{"formula": "triclinic Mo₃Se₂S₂₀", "sg": "P1", "xc": "r2SCAN+rVV10", "formation energy [eV per atom]": -0.3}
{"formula": "triclinic CsAgTe (cesium silver telluride)", "sg": "P-1", "case": "(001) slab", "xc": "r2SCAN+rVV10", "surface energy [J/m²]": 0.3}
{"formula": "monoclinic Ag₁₂Mg₅PdSi₆Se₂₄", "sg": "C2", "xc": "HSEsol", "volume [Å³ per atom]": 24}
{"formula": "orthorhombic CuSn₂As₃ (copper tin arsenide)", "sg": "Cmc2₁", "xc": "r2SCAN+rVV10", "volume [Å³ per atom]": 25}
{"formula": "monoclinic Sc₃Zr₄Ir₄Cu₃Sn₃Sb₄", "sg": "C2", "xc": "r²SCAN", "net magnetic moment [μB per atom]": 0.0}
{"formula": "tetragonal LiB₂PN₄", "sg": "I-42m", "xc": "r²SCAN", "net magnetic moment [μB per atom]": 0.0}
{"formula": "cubic NaAlCr₄Te₈ (sodium aluminum chromium telluride)", "sg": "F-43m", "xc": "r²SCAN", "formation energy [eV per atom]": -0.5}
{"formula": "InGaTe2", "sg": "R3m", "xc": "HSE", "theoretical band gap [eV]": 1.8}
{"formula": "triclinic TlTaF₈ (thallium tantalum fluoride)", "sg": "P-1", "xc": "r2SCAN+rVV10", "density [g/cm³]": 5.62, "energy above competing phases [meV/atom]": 38, "cohesive energy [eV/atom]": 4.66}
{"formula": "hexagonal Ca-Rh-Zn compound CaRh₂Zn₃", "sg": "P6/mmm", "case": "(11-20) slab", "xc": "GGA-PBEsol", "surface energy [J/m²]": 1.4}
{"formula": "β′-MoO3", "sg": "P21/c", "case": "(001) surface", "xc": "r2SCAN+U+rVV10", "ionization potential [eV]": 8.0, "observed": "MoO3 (Pnma): ionisation energy = 9.5 eV"}
{"formula": "orthorhombic Sr₂Bi₃O₆ (strontium bismuth oxide)", "sg": "Imm2", "xc": "HSE", "volume [Å³ per atom]": 19}